First-principles data

At the PBEsol level, N on Ge's site in diamond-cubic Ge (Fd-3m) (at the measured lattice, charge 0, Td symmetry) (remark: the cell may be too small; may depend on the cell's size and k-points) shows a mean N–Ge distance (defect N to 4 Ge neighbours) of 2.125 angstrom.